{"formula": "CuAgAl2S3Te", "sg": "Pm, No. 6", "xc": "SCAN0", "remark": "doubtful: it includes the strain energy of another functional's geometry", "energy relative to the P1 ordering with 67% unlike pairs [meV/atom]": 80.59}